| compound | space group | theory | result |
|---|---|---|---|
| CaRu2BSnSi | P4mm | DFT-PBEsol | density of states within about 0.4 eV of the Fermi level 0.309 states/eV per atom; energy of mixing from CaRu2BSi2 and CaRu2BSn2 in the P4/mmm structure -33.66 meV/atom |
| Pb3CdTeSe3 | P4mm | WC | density of states within about 0.4 eV of the Fermi level 0.097 states/eV per atom |